Computed values

crystal & system & functional & C-H distance in the transition state (breaking bond) [Å] & magnitude of the transition state's imaginary frequency (rigid slab) [cm-1] & net Bader charge on the adsorbate in the transition state [e] & zero-point correction to the forward barrier [eV] \\
\hline
reaction Ru(EtCp)(dmpd)* → Ru(CH3C(CH)CHC(CH2)CH3)(EtCp)* + H* on Ru(0001) precovered with 0.6 dmpd per nm² & 1.59 nm² cell, dmpd: 2,4-dimethylpentadienyl & rev-vdW-DF2 & 1.47 & 495 & -0.35 & -0.22 \\